Computed values

PBEsol gives PuIr2Si2 [P4/nmm] (+0.75% uniaxial strain along [110]) (remark: not the ground state) a cell volume per atom of 16.5 A^3/atom.
MACE-MPA-0 (machine-learned potential) predicts that Al3W3Mo2 [Cmm2] has a cell volume per atom of 15.6 A^3/atom.